Within HSE06, a pair made of a sulfur atom occupying a nitrogen lattice site and a sulfur atom occupying a nitrogen lattice site (S_N–S_N) in wurtzite AlN in P63mc (charge -1, spin 1/2, about Cs symmetry, nucleus: Al with 4 N at 1.88 to 1.91 Å, 3.27 Å from the atom with the most spin) is found to have an aluminum-27 nuclear quadrupole coupling eQV_zz/h of -2.78 MHz, a quadrupolar asymmetry parameter η_Q of 0.86, a spin density integrated over the atom's Voronoi cell of 0.010 electrons, a PAW-sphere s spin population of the atom of 0.004 electrons, a p contribution to the site's PAW-sphere spin magnetisation of 0.003 electrons and a d contribution to the site's PAW-sphere spin magnetisation of 0.001 electrons. Within rev-vdW-DF2, scission of surface-bound W(C2H5)F into surface-bound WF and C2H5 on W(110) (remark: this method missed its lab check) is found to have an activation energy (E_a) relative to the adsorbed reactant state of 0.75 eV. the In(CH3)3·CH3CH(CH3)OH adduct preceding gas-phase protolysis to In(CH3CH(CH3)O)(CH3)2 and CH4 (singlet state) was studied in PBE0-D3(BJ)//ωB97X-D3(BJ) (remark: not checked against measurements), where its ΔH(298 K) relative to separated reactants equals -47.5 kJ mol⁻¹. Within r2SCAN+rVV10 with HSE06 band edges, the phosphorus interstitial (P_i) in Ge4Se3S in P-1 (chemically ordered alloy, growth conditions giving the lowest formation energy, Δμ(P) = -0.09 eV with respect to elemental P) (remark: a lower state may be missing; not checked against measurements) is found to have an energy of defect formation with the Fermi level at the gap centre of 1.11 eV. Within r²SCAN, a Zn atom (bonded to 4 O; 3.77 Å from the defect) at an O vacancy with one H 3.7 Å away (charge -1; as H on metal; the missing O was bonded to 2 Ga and 1 Zn; the metals nearest to the vacant site are Zn at 1.4 Å, In at 1.9 Å, Zn at 2.3 Å, Ga at 3.0 Å and Zn at 3.3 Å) in non-crystalline In–Ga–Zn oxide with [In]:[Ga]:[Zn] = 1:1:2 (remark: not checked against measurements; a learned potential made the glass; metals trap two of the electrons, and in HSE06 such forms are almost never as stable as charge +1; without the cell's charged background, about 0.2 eV higher per unit of positive charge; with the core hole its sign may differ) is found to have an initial-state Zn 1s core-level binding energy shift relative to the Zn average in the defect-free film of -0.05 eV and an initial-state Zn 1s core-level shift (CLS) from the same atom's binding energy in the pristine structure of -0.22 eV. Within PBEsol, GaN with dual cation substitution by Mg (16.7%) and Si (16.7%) in the layered-hexagonal (h-BN-type) phase, layers held planar (on a wurtzite-phase (0001) template at -2% epitaxial strain, single quasirandom Ga32Mg8Si8N48 supercell) (remark: not checked against measurements) is found to have an a of 3.108 Å and a c-axis lattice parameter of 5.342 Å. One impact of a neutral 25 eV Ar atom on Si(100)-(2×1), with one H on each dimer atom, after adding 5.1 HCl per nm² (0° incidence (along the normal), aimed 0.1 Å from the top Si atom, passing an Cl 1.1 Å above the top at 1.65 Å and an Si at the top at 0.10 Å, slab temperature 0 K, depths from the uppermost host atom, positive into the slab) was studied in r2SCAN molecular dynamics (remark: one trajectory, not a mean), where its projectile nearest-neighbour distance after 1.2 fs equals 3.66 Å, its projectile nearest-neighbour distance after 7.1 fs equals 3.10 Å, its projectile nearest-neighbour distance after 13 fs equals 2.58 Å, its projectile nearest-neighbour distance after 19 fs equals 2.19 Å, its projectile nearest-neighbour distance after 26.9 fs equals 1.78 Å and its projectile nearest-neighbour distance after 31.5 fs equals 1.62 Å. The reaction H2S(g) → S(surface) + H2(g) on initially bare Al(100), after adsorbing 12.6 S per nm² (1.27 nm² cell) was studied in r2SCAN+rVV10 (remark: this method missed its lab check; a rebuilt layer, which a real surface needn't reach), where its average reaction energy from zero to this coverage equals -1.85 eV. Within ωB97X-D3(BJ), the transition state of the gas-phase protolysis Rh(EtCp)(CO)2 + CH3SH → Rh(CH3S)(CO)2 + EtCpH (singlet path; EtCpH: 1-ethylcyclopentadiene) is found to have a breaking rhodium–carbon bond distance of 2.33 Å, a Mayer bond order of the breaking Rh–C bond of 0.61, a breaking hydrogen–sulfur bond distance of 1.66 Å, a Mayer bond order of the breaking H–S bond of 0.46, an incipient Rh–S bond distance of 2.34 Å and a Mayer bond index for the forming Rh-S bond of 0.68. Interstitial Cl in cubic BAs in F-43m (charge +1, no free-carrier scattering, 1e20 defects/cm³) was studied in HSE06 (partly with r2SCAN force constants) + T-matrix and Boltzmann transport (remark: the same calculation in r2SCAN missed its lab check on dopants that give free carriers; from a small supercell, whose images affect the defect strongly; rough, as an atom is too loosely held to be harmonic), where its mean defect scattering rate of 1.5 THz phonons equals 1.1 ns⁻¹, its mean defect scattering rate of 2 THz phonons equals 110 ns⁻¹, its mean defect scattering rate of 3 THz phonons equals 6.0 ns⁻¹, its mean defect scattering rate of 4 THz phonons equals 53 ns⁻¹, its mean defect scattering rate of 6 THz phonons equals 64 ns⁻¹ and its mean defect scattering rate of 8 THz phonons equals 65 ns⁻¹. Within HSE06, a Si atom (bonded to 1 H at 1.46 Å and 3 O at 1.60 to 1.64 Å; bonded to the added H; 1.8 Å into the amorphous SiO2 from the interface) at interstitial H (charge -1; 3.1 Å into the amorphous SiO2 from the interface) in a stack of layer of (001)-oriented m-HfO2 with an amorphous SiO2 underlayer (remark: one small model of the interface) is found to have an IAO-derived net atomic charge q(Si) in the ground state of 1.53 e. the reactant complex of the gas-phase ligand exchange Ir(EtCp)(cod) + AlCl3 → Ir(cod)Cl + Al(EtCp)Cl2 (singlet; cod: 1,5-cyclooctadiene) was studied in ωB97X-D3(BJ), where its entropy difference ΔS vs. free reactants (298 K, 1 bar) equals -178.9 J/(mol K), its d(C–Al) of the shorter extra bond linking the two reactants equals 2.23 Å, its Mayer bond order of the shorter additional C-Al bond between the two reactants equals 0.40, its carbon–aluminum interatomic distance (longer additional reactant–reactant bond) equals 2.60 Å, its bond order (Mayer) of the longer extra carbon–aluminum bond joining the two reactants equals 0.16 and its H···Al separation in the additional bonding contact between the reactants equals 2.02 Å.